Simulation summary

[PBE+D3] CsNaH2O2 (#6): electron effective mass = 0.49 m_e
[DFT (PBEsol)] B5P2As2Sb (#119) (remark: doubtful: the gap is so narrow that the bands may be inverted): electron effective mass = 0.34 m_e
[DFT (PBE)] Al7InN8 (Cmmm) (remark: doubtful): electron effective mass = 0.39 m_e
[DFT (LDA)] PbSrHf2O6 (Amm2) (remark: doubtful): electron effective mass = 0.91 m_e
[revPBE+D3(BJ)] θ-alumina, +1% biaxial strain parallel to (001): electron effective mass = 0.38 m_e
[r2SCAN+rVV10] Pb2ZrSiO6 (#38): electron effective mass = 0.31 m_e
[WC] PbCdBr4, freestanding sheet: electron effective mass = 0.54 m_e
[TPSS] Ba3ZrPbSnO9 (#38): electron effective mass = 0.25 m_e
[DFT (PBEsol)] Pb2TiSnO6 (I4mm) (remark: doubtful): electron effective mass = 0.70 m_e
[rVV10] Sc2Ge2Te5 (P-3m1), -2% biaxial strain in the (0001) plane: electron effective mass = 0.64 m_e
[DFT (LDA)] Cd3Zn3S5Se (#8): electron effective mass = 0.12 m_e
[DFT (PBE)] Hf3N2O3 (#63), -2.25% strain applied along the [100] axis: electron effective mass = 0.87 m_e